Calculated properties

- Heusler Rh₂TiSn: r²SCAN energy of formation -0.70 eV/atom
- yttrium cadmium selenide (Y₂CdSe₄) (P2/c, #13): r2SCAN+rVV10 energy of formation -1.74 eV/atom